Simulation summary

## Ti6InPb in P-6m2, -3% biaxial strain in the (11-20) plane, other dimensions held
DFT (LDA) results
remark: doubtful
N(E) within ~0.2 eV of E$_F$: 0.815 states/eV per atom